DFT results

At the PET-OMat-S (machine-learned potential) level, L10 MnGa shows a V/N of 13.5 Å^3/atom.

According to PET-OMat-S (machine-learned potential), cubic Zn2Re2O7 in Fd-3m, #227 (remark: without LO-TO splitting) has a top zone-centre optical mode of 732 cm⁻¹.

According to LDA, monoclinic InGaAl2Se6 in Cm, #8 has an average electron effective mass of 0.20 m0.

At the GGA-PBEsol level, tetragonal BaFe2TiO6 in P4/mmm, #123 (in the BaFe2ZrO6 lattice) (remark: doubtful) shows a DOS near E_F (about ±0.2 eV) of 0.637 states/eV per atom, a spin polarisation near the Fermi level of -73.35 % and a largest atomic spin magnetic moment of 2.477 μ_B.

According to GGA-PBE, tetragonal HfSnO4 in P4/mmm, #123 has a calculated electronic band gap of 0.79 eV.

According to GGA-PBE, monoclinic Li6BiSbO8 in P2, #3 has a V/N of 10.5 Å^3/atom.

According to LDA, rhombohedral ordered Ga0.5Al0.5Sb in R3m, #160 (under biaxial strain of -3% in the (0001) plane, other dimensions fixed) has an E_strain of 25.10 meV/atom and an average in-plane stress (σ_xx + σ_yy)/2 (tensile > 0) of -4.887 GPa.

At the r²SCAN level, trigonal ordered Sc0.5In0.5N in P-3m1, #164 (remark: doubtful: it includes the strain energy of another functional's geometry) shows a total-energy difference E − E(ordered P3m1) of -7.562 meV/atom.